Computed values

* CsRb2Ag3P2 (R-3m, No. 166): DFT (PBEsol) (remark: doubtful) mean electronic dielectric constant ε_∞ 7.422, directionally averaged long-wavelength refractive index 2.724
* RaMnSbF (P4/nmm, No. 129): DFT (PBEsol) (remark: not the ground state) elastic stiffness coefficient c13 39.88 GPa, elastic stiffness coefficient c33 45.93 GPa, elastic stiffness coefficient c44 22.39 GPa, maximum spin magnetic moment on a single atom 3.616 μ_B, Poisson's ratio (Hill) 0.336, longitudinal wave speed c_L in a polycrystal 3.038 km/s
* 2H-tantalum(IV) sulfide, Ge dopant on a S site, on 1 of 16 sublattice sites: vdW-DF3-opt1 D(E) averaged from about 0.4 eV below to about 0.4 eV above E_F 0.635 states/eV per atom
* Co5InAl4 (P4/mmm, No. 123), (110) surface, thickness t = 4.0 Å: DFT (PBEsol) net spin moment 0.44 μB/atom